Crystal  System  Functional  Remark  Frozen-atom removal energy (to take neutral F far away with every atom frozen) [eV]
Si(100)-(2×1):H surface (one H per dimer atom) after substitution of F for H at 0.8 sites/nm²  recoil ejection of F from the surface, kick along the outward normal to the F atom, which has 1 F-Si bond to the surface and is outermost, 1.18 nm² cell at 0 K  RPBE on r2SCAN geometries  the same calculation in r2SCAN missed its lab check on differences between elements' cohesive energies  5.60